We ran DFT-PBEsol on IrPt3 (P4/mmm) and found that its mass density is 21.82 g cm⁻³, its mean nearest-neighbour distance is 2.725 Å, its a-axis lattice constant is 2.759 Å, its c lattice constant is 7.772 Å and its ⟨d⟩ from the Ir site to its 12 NNs is 2.729 Å.